DFT results

Compound	Symmetry	System	Theory	E_vac − EF [eV]
ZrWSi	Pnma	(112) facet	r2SCAN meta-GGA	4.21
GdCo2Ni2B	Cmmm	(111) surface	r2SCAN meta-GGA	3.68
MnVTe3	R-3	(11-26) facet	r2SCAN+rVV10	5.08
PrGeSi	Imma	(103) facet	r2SCAN meta-GGA	4.16
Mg2RuZn3	R-3m	(10-11) facet	r2SCAN meta-GGA	3.58
Hf3FeSi3	C2/m	(10-1) surface	r2SCAN meta-GGA	3.83
Hf3Ge	P42/n	(210) surface	r2SCAN meta-GGA	3.56
A15 Mo3Pt	Pm-3n	(100) facet	r2SCAN meta-GGA	4.46
Zr3AlO	Cmcm	(130) facet	r2SCAN+rVV10	3.86
Fe8Ni	C2/m	(10-1) facet	r2SCAN meta-GGA	3.88
Sr2PdGe3	Fmmm	(012) surface	r2SCAN meta-GGA	3.52
KRhSn	P4/nmm	(001) facet	r2SCAN meta-GGA	1.67